{"compound": "WSn2S2Se4", "space_group": "P3m1", "method": "rVV10", "near-Fermi-level density of states (DOS, window half-width ≈ 0.2 eV) [states/eV per atom]": 0.270, "GH [GPa]": 20.44, "E_VRH [GPa]": 52.08, "elastic constant C11 [GPa]": 111.5, "elastic constant C12 [GPa]": 33.45, "elastic constant C13 [GPa]": 16.68}
{"compound": "cubic VAg3Te4", "space_group": "P-43m, cubic", "method": "AM05", "formation enthalpy [eV per atom]": -0.03}
{"compound": "monoclinic Zn5Ti", "space_group": "P2/m, monoclinic", "method": "WC", "theoretical energy band gap [eV]": 0.00}
{"compound": "tetragonal Al5As2Sb3", "space_group": "I-4m2, tetragonal", "system": "with the lattice vectors of Ga5As2Sb3", "method": "DFT-LDA", "theoretical energy band gap [eV]": 1.08}
{"compound": "tetragonal CuHfSrAs2", "space_group": "I-4m2, tetragonal", "method": "DFT (r2SCAN)", "volume [Å3/atom]": 22.4}
{"compound": "monoclinic Tl2GeSeTe", "space_group": "P21/m, monoclinic", "method": "DFT (r2SCAN)", "lowest optical phonon frequency at Γ (imaginary shown as negative) [cm⁻¹]": 21.20}
{"compound": "orthorhombic HgCd2MgS4", "space_group": "Amm2, orthorhombic", "method": "DFT (r2SCAN)", "volume [Å3/atom]": 24.8}
{"compound": "monoclinic Al2Ga4N4SbP", "space_group": "Cm, monoclinic", "method": "PET-OMat-S (machine-learned potential)", "formation enthalpy [eV per atom]": -0.33}